First-principles data

With LAK on r²SCAN geometries, we obtain for a Ga atom (bonded to 4 O; 3.93 Å from the defect) at an O vacancy (charge +2; the missing O was bonded to 2 In and 1 Ga; nearest metals In at 2.3 Å, In at 2.5 Å, Ga at 3.0 Å, In at 3.2 Å and Ga at 3.4 Å) in a-InGaZnO4 (remark: such values missed their lab check; a learned potential made the glass) a quadrupole coupling C_Q of ⁷¹Ga of 16.4 MHz.
Calculations on a Ga atom (bonded to 5 O at 1.91 to 1.98 Å) in amorphous oxide of In and Ga in the atomic ratio 1:5 (pristine, quenched model 1) with LAK on r²SCAN geometries (remark: such values missed their lab check; a learned potential made the glass) yield a quadrupole coupling C_Q of ⁷¹Ga of 14.9 MHz.
Calculations on a Ga atom (bonded to 4 O at 1.84 to 1.89 Å) in amorphous In-Ga-Zn oxide (In:Ga:Zn = 1:3:6) (defect-free, quenched sample 4) with LAK on r²SCAN geometries (remark: such values missed their lab check; a learned potential made the glass) yield a quadrupole coupling C_Q of ⁷¹Ga of -7.8 MHz.
With LAK on r²SCAN geometries, we obtain for a Ga atom (bonded to 5 O; 3.76 Å from the defect) at an O vacancy holding one H (charge -1; as H on metal; the missing O was bonded to 3 Ga; nearest metals Ga at 1.7 Å, Ga at 1.9 Å, Ga at 2.3 Å, Ga at 3.4 Å and Ga at 3.6 Å) in a-Ga2O3 (remark: such values missed their lab check; a learned potential made the glass; metals trap two of the electrons, and in HSE06 such forms are almost never as stable as charge +1) a quadrupole coupling C_Q of ⁷¹Ga of 20.1 MHz.
With LAK on r²SCAN geometries, we obtain for a Ga atom (bonded to 5 O; 3.98 Å from the defect) at an O vacancy holding two H (charge +2; as one H on metal and a hydroxyl; the missing O was bonded to 3 In; nearest metals In at 2.0 Å, In at 2.2 Å, In at 2.2 Å, Ga at 3.0 Å and Zn at 3.1 Å) in a-In–Ga–Zn–O with cation ratio In:Ga:Zn = 4:2:3 (remark: such values missed their lab check; a learned potential made the glass) a quadrupole coupling C_Q of ⁷¹Ga of 15.5 MHz.
With HSE06 on r²SCAN geometries, we obtain for a Ga atom (bonded to 4 O at 1.80 to 1.87 Å) (the higher in coupling of 2 such) in a-In–Ga–Zn–O with cation ratio In:Ga:Zn = 1:4:1 (pristine, quenched model 2) (remark: such values missed their lab check; a learned potential made the glass) a quadrupole coupling C_Q of ⁷¹Ga of 17.4 MHz.
Calculations on a Ga atom (bonded to 4 O; 3.52 Å from the defect) at an O vacancy holding one H (charge +1; as H on metal; the missing O was bonded to 3 Ga; nearest metals Ga at 1.7 Å, Ga at 1.8 Å, Ga at 2.2 Å, Ga at 3.5 Å and Ga at 3.5 Å) in amorphous oxide of Ga and Zn in the atomic ratio 5:1 with LAK on r²SCAN geometries (remark: such values missed their lab check; a learned potential made the glass) yield a quadrupole coupling C_Q of ⁷¹Ga of -24.6 MHz.
With r²SCAN with semicore states, we obtain for a Ga atom (bonded to 5 O at 1.82 to 2.18 Å) in a-In–Ga–Zn–O with cation ratio In:Ga:Zn = 1:2:1 (pristine, quenched model 2) (remark: such values missed their lab check; a learned potential made the glass) a quadrupole coupling C_Q of ⁷¹Ga of -32.9 MHz.
Calculations on a Ga atom (bonded to 4 O; 3.94 Å from the defect) at interstitial H (charge -1; as a hydroxyl; nearest metals Ga at 2.5 Å, Ga at 2.5 Å, Zn at 2.6 Å, Zn at 2.7 Å and Ga at 3.1 Å) in amorphous oxide of Ga and Zn in the atomic ratio 2:1 with HSE06 on r²SCAN geometries (remark: such values missed their lab check; a learned potential made the glass; metals trap two of the electrons, and in HSE06 such forms are almost never as stable as charge +1; includes a lasting rearrangement of the glass; the sign means little, as η is near 1) yield a quadrupole coupling C_Q of ⁷¹Ga of 21.5 MHz.
With LAK on r²SCAN geometries, we obtain for a Ga atom (bonded to 4 O at 1.82 to 1.89 Å) in a-In–Ga–Zn–O with cation ratio In:Ga:Zn = 1:1:2 (pristine, quenched model 5) (remark: such values missed their lab check; a learned potential made the glass) a quadrupole coupling C_Q of ⁷¹Ga of 17.0 MHz.
With r²SCAN, we obtain for a Ga atom (bonded to 4 O at 1.83 to 1.87 Å) (the higher in coupling of 2 such) in amorphous oxide of In and Ga in the atomic ratio 1:1 (pristine, quenched model 3) (remark: such values missed their lab check; a learned potential made the glass) a quadrupole coupling C_Q of ⁷¹Ga of 9.7 MHz and a field-gradient asymmetry η of 0.50.
Calculations on a Ga atom (bonded to 4 O at 1.84 to 1.93 Å) in amorphous oxide of In and Ga in the atomic ratio 3:1 (pristine, quenched model 4) with r²SCAN with semicore states (remark: such values missed their lab check; a learned potential made the glass; the sign means little, as η is near 1) yield a quadrupole coupling C_Q of ⁷¹Ga of -14.2 MHz.